Formula & Case & Functional & Remark & Result \\
\hline
gaseous VI4 & name: vanadium tetraiodide & r2SCAN-D4//ωB97X-D3(BJ) & not checked against measurements & adiabatic electron affinity E$_{ea}$ 3.73 eV \\
gaseous CH2FCl & name: chlorofluoromethane & PBE0-D3(BJ)//ωB97X-D3(BJ) & not checked against measurements & adiabatic electron affinity for forming the anion as weakly bound fragments 0.31 eV \\
gaseous SiMe3Br & name: bromotrimethylsilane & B2GP-PLYP-D3(BJ)//ωB97X-D3(BJ) & not checked against measurements; the ion is at best metastable & adiabatic electron affinity for forming the anion as weakly bound fragments -0.63 eV; vertical electron detachment energy of the weakly bound anionic fragment complex 3.41 eV \\
gaseous TaPhF3 & name: trifluoro(phenyl)tantalum & ωB97M-V//ωB97X-D3(BJ) & not checked against measurements & adiabatic electron affinity E$_{ea}$ 1.43 eV \\
gaseous Cp & name: cyclopentadienyl radical & PBE0-D3(BJ)//ωB97X-D3(BJ) & this method's mean absolute error is over its lab check's limit & adiabatic electron affinity E$_{ea}$ 1.73 eV \\
gaseous S(NEtMe) & name: (ethylmethylamido)sulfur & ωB97M-V//ωB97X-D3(BJ) & not checked against measurements & adiabatic electron affinity E$_{ea}$ 1.21 eV \\
gaseous SO2Cl2 & name: sulfuryl chloride & ωB97M-V//ωB97X-D3(BJ) & - & adiabatic electron affinity E$_{ea}$ 2.74 eV \\
gaseous MoCpH(CO) & name: carbonyl(cyclopentadienyl)hydridomolybdenum & ωB97M-V//ωB97X-D3(BJ) & not checked against measurements; a ground state's spin is unsure & adiabatic electron affinity E$_{ea}$ 1.27 eV; VDE (anion) 1.68 eV \\
gaseous Ir(dmae)2 & name: bis(2-dimethylaminoethoxo)iridium & B2GP-PLYP-D3(BJ)//ωB97X-D3(BJ) & not checked against measurements; more diffuse functions might bind the anion more; the ion is at best metastable & adiabatic electron affinity E$_{ea}$ -0.01 eV; VDE (anion) 0.30 eV \\
gaseous Ge(NCO)3 & name: tris(isocyanato)germanium & ωB97M-V//ωB97X-D3(BJ) & not checked against measurements & adiabatic electron affinity E$_{ea}$ 4.00 eV \\
gaseous CuCp(CO) & name: carbonyl(cyclopentadienyl)copper & B2GP-PLYP-D3(BJ)//ωB97X-D3(BJ) & not checked against measurements; the ion is at best metastable & adiabatic electron affinity E$_{ea}$ -0.35 eV; VDE (anion) 0.66 eV \\
gaseous MoCl4(NHMe2) & name: tetrachloro(dimethylamine)molybdenum & ωB97M-V//ωB97X-D3(BJ) & not checked against measurements & adiabatic electron affinity E$_{ea}$ 2.84 eV \\